Computed values

Fe at the Σ5 (210)[001] symmetric tilt grain boundary in fcc Cu (substituting for Cu 1.1 Å from the boundary plane, one solute atom per 0.86 nm²) was studied in r2SCAN (remark: this method missed its lab check), where its energy of the segregated solute minus that of the solute on a substitutional site in bulk Cu equals 0.05 eV.